Simulation summary

formula & space group & system & theory & remark & calculated band gap [eV] & expt. \\
\hline
Zn5MgSe4Te2 & P31m & - & HISS & - & 2.62 & - \\
tungsten semicarbide (W2C) & P-31m & - & HSEsol & - & 0.00 & W2C (hexagonal): band gap 0 eV (a metal, no gap) \\
(110)-oriented Sn2Ca2AsP surface & P4mm & film 5.9 angstroms in thickness & HSE06 & - & 0.00 & - \\
(11-20)-oriented AlGaSc4N2 surface & P-6m2 & film 6.4 angstroms in thickness & LDA & - & 0.00 & - \\
HgCu2GeS2Se2 & Fmm2 & - & PBEsol & doubtful: the gap is so narrow that the bands may be crossed or inverted & 0.08 & - \\
(110)-oriented CoRhMnSi surface & F-43m & film 4.1 angstroms in thickness & HSE06 & - & 0.00 & - \\
Sn2IrCoMg2 & P-4m2 & - & HSE06 & - & 0.00 & - \\
La2Ni2AsP & P-6m2 & (11-20) surface, 4.1 Å film & r²SCAN & - & 0.30 & - \\
GaCd2AgTe4 & Pm & - & PBEsol & - & 0.00 & - \\
(100)-oriented TaSnO3 surface & C2 & film 10.3 angstroms in thickness & HSE06 & - & 1.35 & - \\
PdCs2Te2 & C2/m & - & DD-RSH-CAM & - & 1.48 & - \\
W5Ag & Cmmm & (100) surface, 9.1 Å film & HISS & - & 0.00 & - \\
InCuAuTi & F-43m & - & HSE06 & - & 0.00 & - \\
Mo3TaS4Se4 & Pm & - & rVV10 & - & 0.00 & - \\
Y2Mg4Ca3 & P-3m1 & - & HISS & - & 0.00 & - \\
ScNa3Br6 & P-31c & - & r²SCAN & - & 3.89 & - \\
RuSeTe & P213 & (001) surface, 6.2 Å film & r²SCAN & - & 0.67 & - \\
AlAg5 & - & film, in (10-10) orientation,, approximately 9 Å in thickness, {11-20}-oriented with respect to the parent hexagonal axes & HSE06 & - & 0.00 & - \\
MoW2Nb & - & film, in (010) orientation,, ca. 9 Å thick, in the ordered crystal's own setting & HSE06 & - & 0.00 & - \\
(010)-oriented ZrAg2Sr2S5 surface & C2/m & film 7.7 angstroms in thickness & TASK & - & 2.70 & - \\
MnMg3O4 & I4/mmm & - & HSE06 & not the ground state & 2.09 & - \\
AuPtLaSi2 & - & film, in (100) orientation,, thickness: approx. 11 Å, indexing: ordered cell, substitution: Zn for outermost Au & HSE06 & - & 0.00 & - \\
Li2MgZrSe2S2 & P2/m & - & DD-r2SCANH & - & 1.51 & - \\
(100)-oriented NbSiSb surface & P4/nmm & film 7.3 angstroms in thickness & r²SCAN & - & 0.00 & - \\
V6HfGe6 & P6/mmm & - & HISS & - & 0.00 & - \\
(11-20)-oriented TlAgO2 surface & R-3m & film 5.1 angstroms in thickness & MGGAC & - & 0.64 & - \\
In4Ir3CoFe4Ti4 & P-43m & - & r²SCAN & doubtful & 0.00 & - \\
HgMgSe2 & Cm & - & r²SCAN & - & 1.08 & - \\
Zn4SbPN6 & Cm & - & WC & - & 1.27 & - \\
Ga2Ba3Ge2 & Immm & - & HSEsol & - & 0.00 & - \\
(11-20)-oriented MgRbSbBr6 surface & P312 & film 3.5 angstroms in thickness & SOGGA & doubtful: the cell's symmetry or starting geometry may have kept it from a lower structure & 2.19 & - \\
Pd3Au2Al & Cmmm & - & HSE06 & - & 0.00 & - \\